Computed values

According to MACE-MPA-0 (machine-learned potential), the (100) facet of Ni₃Sn₂Sb [Cmcm, orthorhombic] (17.7 Å thin film) has an E_surf of 1.12 J/m^2.

According to PET-OMat-S (machine-learned potential), the (101) facet of RhCo [P4/mmm, tetragonal] (10.5 Å thin film) has an E_surf of 1.85 J/m^2.

At the HSE03 level, the (100) facet of ZrTi₄Ir [C2/m, monoclinic] (4.0 Å thin film) (remark: doubtful: it includes the strain energy of another functional's geometry) shows an E_surf of 2.45 J/m^2.

At the LDA level, the (110) facet of Heusler MgNi₂Sb (8.6 Å thin film) (remark: doubtful: it includes the strain energy of another functional's geometry) shows an E_surf of 0.96 J/m^2.